Computed values

compound  system  functional  remark  result
amorphous HfO2 with 6.7 F per nm²  reaction Ru(tmm)(CO)3 → Ru(tmm)(CO)2* + CO (Ru(tmm)(CO)3 = tricarbonyl(trimethylenemethane)ruthenium) at a full inhibitor layer of butanethiol (bound by BuSH + F* → C4H9S* + HF; 4.2 per nm²), less one molecule per cell,, 1.19 nm² cell, gas at 10 Pa  transition-state theory on optB88-vdW//r²SCAN+rVV10  not checked against measurements; one patch of a glass that a learned potential made; the slab has a lower form; with estimated vibrations  log10 of the site-normalised net rate (s⁻¹) at 150 °C, parallel reactions not considered -11.8; log10 of the site-normalised net rate (s⁻¹) at 250 °C, parallel reactions not considered -9.7; log10 of the site-normalised net rate (s⁻¹) at 350 °C, parallel reactions not considered -8.3
bare Co(0001)  reaction C4H7O* → C3H7* + CO* at a full inhibitor layer of butanal (bound by butanal → C4H7O* + ½ H2; 6.1 per nm²), 1.47 nm² cell  transition-state theory on rev-vdW-DF2//r²SCAN+rVV10  r2SCAN+rVV10 missed its lab check on layers' densities and losses; the product can fall back, so it assumes a further step that takes 1 s; the products may lie far above their lowest places; with estimated vibrations  log10 of the site-normalised net rate (s⁻¹) at 150 °C, parallel reactions not considered -3.4; log10 of the site-normalised net rate (s⁻¹) at 250 °C, parallel reactions not considered -2.7; log10 of the site-normalised net rate (s⁻¹) at 350 °C, parallel reactions not considered -2.3; log10 of the site-normalised net rate (s⁻¹) at 450 °C, parallel reactions not considered -2.0
Mo(110) (clean surface)  reaction AlCl3 → AlCl2* + Cl* at a full inhibitor layer of butanethiol (bound by BuSH → C4H9S* + ½ H2; 5.9 per nm²), 1.54 nm² supercell, gas pressure 10 Pa  transition-state theory on rev-vdW-DF2//r²SCAN+rVV10  not checked against measurements; from a constrained structure, not a true saddle; other bonds change too; the inhibitors move aside, over an unknown barrier; the top may be a constrained point on the way into the layer; with estimated vibrations  log10 of the site-normalised net rate (s⁻¹) at 150 °C, parallel reactions not considered -28.1; log10 of the site-normalised net rate (s⁻¹) at 250 °C, parallel reactions not considered -22.6; log10 of the site-normalised net rate (s⁻¹) at 350 °C, parallel reactions not considered -18.9
wz-CoO(0001) with 5.7 bridging OH nm⁻², as a model of the native oxide on cobalt  reaction [C2H5O]* + Hf(NMe2)4 → NMe2* + [C2H5O]Hf(NMe2)3 (Hf(NMe2)4 = tetrakis(dimethylamido)hafnium) at a full inhibitor layer of ethanol (bound by EtOH + OH* → C2H5O* + H2O; 5.7 per nm²), less one molecule per cell,, 1.40 nm² supercell, gas pressure 10 Pa  transition-state theory on rev-vdW-DF2//r²SCAN+rVV10  not checked against measurements; from a constrained structure, not a true saddle; in the adsorbed product the ligand only bridges to the surface; other bonds change too; this method nearly closes the oxide's gap; with estimated vibrations  log10 of the site-normalised net rate (s⁻¹) at 150 °C, parallel reactions not considered -15.2; log10 of the site-normalised net rate (s⁻¹) at 250 °C, parallel reactions not considered -13.3; log10 of the site-normalised net rate (s⁻¹) at 350 °C, parallel reactions not considered -12.0
Ru(0001) (clean surface)  reaction Ru(EtCp)2 → C14H17Ru* + H* (by C-H scission; Ru(EtCp)2 = bis(ethylcyclopentadienyl)ruthenium) at a full inhibitor layer of (diethylamino)trimethylsilane (bound by SiMe3(NEt2) → SiC7H18N* + ½ H2; 1.9 per nm²), 1.57 nm² supercell, gas pressure 10 Pa  transition-state theory on optB88-vdW//r²SCAN+rVV10  not checked against measurements; assumes that the H is carried off; the inhibitors move aside, over an unknown barrier; with estimated vibrations  log10 of the site-normalised net rate (s⁻¹) at 150 °C, parallel reactions not considered -4.4; log10 of the site-normalised net rate (s⁻¹) at 250 °C, parallel reactions not considered -3.9; log10 of the site-normalised net rate (s⁻¹) at 350 °C, parallel reactions not considered -3.5
Si0.5Ge0.5(100), with OH on each dimer's Si and H on its Ge, on alternate sides of the row  reaction O-H* + Hf(NMe2)4 → O-Hf(NMe2)3* + HNMe2 (Hf(NMe2)4 = tetrakis(dimethylamido)hafnium) at a full inhibitor layer of (dimethylamino)trimethylsilane (bound by SiMe3(NMe2) + H* → SiC3H9* + C2H7N; 3.3 per nm²), less one molecule per cell,, 1.22 nm² cell, gas at 10 Pa  transition-state theory on ωB97M-V//r²SCAN+rVV10  not checked against measurements; from a constrained structure, not a true saddle; one random arrangement of the alloy; with estimated vibrations  log10 of the site-normalised net rate (s⁻¹) at 150 °C, parallel reactions not considered 0.8; log10 of the site-normalised net rate (s⁻¹) at 250 °C, parallel reactions not considered -0.6; log10 of the site-normalised net rate (s⁻¹) at 350 °C, parallel reactions not considered -1.6
bare TiN(100) slab  reaction Mo(CO)6 → Mo(CO)5* + CO* at a full inhibitor layer of CF3COOH (bound by CF3COOH → C2O2F3* + ½ H2; 5.6 per nm²), less one molecule per cell,, 1.78 nm² supercell, gas pressure 10 Pa  transition-state theory on optB88-vdW//r²SCAN+rVV10  not checked against measurements; from a constrained structure, not a true saddle; the product can fall back, so it assumes a further step that takes 1 s; with estimated vibrations  log10 of the site-normalised net rate (s⁻¹) at 150 °C, parallel reactions not considered -17.9; log10 of the site-normalised net rate (s⁻¹) at 250 °C, parallel reactions not considered -17.5; log10 of the site-normalised net rate (s⁻¹) at 350 °C, parallel reactions not considered -17.2
bare Cu(111)  reaction Ru(chd)(CO)3 → Ru(chd)(CO)2* + CO* (Ru(chd)(CO)3 = tricarbonyl(1,3-cyclohexadiene)ruthenium) at a full inhibitor layer of pyridine (bound by pyridine → C5H4N* + ½ H2; 4.7 per nm²), less one molecule per cell,, 1.48 nm² cell, gas at 10 Pa  transition-state theory on rev-vdW-DF2//r²SCAN+rVV10  not checked against measurements; an unconfirmed saddle; the inhibitors move aside, over an unknown barrier; the product can fall back, so it assumes a further step that takes 1 s; with estimated vibrations  log10 of the site-normalised net rate (s⁻¹) at 150 °C, parallel reactions not considered -29.4; log10 of the site-normalised net rate (s⁻¹) at 250 °C, parallel reactions not considered -26.5; log10 of the site-normalised net rate (s⁻¹) at 350 °C, parallel reactions not considered -24.6
W(110) (clean surface)  reaction Mo(CO)6 → Mo(CO)5* + CO* at a full inhibitor layer of aniline (bound by aniline → C6H6N* + ½ H2; 2.7 per nm²), 1.48 nm² supercell, gas pressure 10 Pa  transition-state theory on r²SCAN+rVV10  not checked against measurements; from a constrained structure, not a true saddle; the top may be a constrained point on the way into the layer; with estimated vibrations  log10 of the site-normalised net rate (s⁻¹) at 150 °C, parallel reactions not considered -1.0; log10 of the site-normalised net rate (s⁻¹) at 250 °C, parallel reactions not considered -1.3; log10 of the site-normalised net rate (s⁻¹) at 350 °C, parallel reactions not considered -1.5
Si(100)-(2×1), with one H on each dimer atom, carrying the product of Ru(PhEt)(Et-chd) → Ru(PhEt)* + Et-chd  reaction RuH(PhEt)* + H2 → RuH2(PhEt·H)*, 1.18 nm² supercell, gas pressure 10 Pa  transition-state theory on r²SCAN+rVV10  not checked against measurements; a lower path may exist; the path runs on past a lower product; the precursor's own reaction is doubtful; the product can fall back, so it assumes a further step that takes 1 s; with estimated vibrations  log10 of the site-normalised net rate (s⁻¹) at 150 °C, parallel reactions not considered -21.7; log10 of the site-normalised net rate (s⁻¹) at 250 °C, parallel reactions not considered -19.3; log10 of the site-normalised net rate (s⁻¹) at 350 °C, parallel reactions not considered -17.8; log10 of the site-normalised net rate (s⁻¹) at 450 °C, parallel reactions not considered -16.6
AlN(0001), with NH2 on three in four of the top Al atoms and NH3 on the rest, carrying the product of Mo(MeCp)(CO)2(NO) → Mo(MeCp)(CO)(NO)* + CO  reaction Mo(MeCp)(CO)(NO)* + H2 → Mo(MeCp)(CO)(NO)(H2) (which leaves the surface), 1.00 nm² supercell, gas pressure 10 Pa  transition-state theory on r²SCAN+rVV10  not checked against measurements; the polar slab has an unscreened field  log10 of the site-normalised net rate (s⁻¹) at 150 °C, parallel reactions not considered -6.2; log10 of the site-normalised net rate (s⁻¹) at 250 °C, parallel reactions not considered -4.3; log10 of the site-normalised net rate (s⁻¹) at 350 °C, parallel reactions not considered -3.0; log10 of the site-normalised net rate (s⁻¹) at 450 °C, parallel reactions not considered -2.1
amorphous Ta2O5 with 4.7 OH per nm², carrying the product of O-H* + Ru(cymene)(chd) → O-Ru(cymene)(chd·H)*  reaction Ru(cymene)(chd·H)* + H2 → RuH(cymene)* + chd·H2, 1.27 nm² cell, gas at 10 Pa  transition-state theory on r²SCAN+rVV10  not checked against measurements; a higher saddle may lie on the way; a lower path may exist; one patch of a glass that a learned potential made; other bonds change too; the saddle may be that of another motion; the slab has a lower form  log10 of the site-normalised net rate (s⁻¹) at 150 °C, parallel reactions not considered -8.3; log10 of the site-normalised net rate (s⁻¹) at 250 °C, parallel reactions not considered -6.1; log10 of the site-normalised net rate (s⁻¹) at 350 °C, parallel reactions not considered -4.6; log10 of the site-normalised net rate (s⁻¹) at 450 °C, parallel reactions not considered -3.5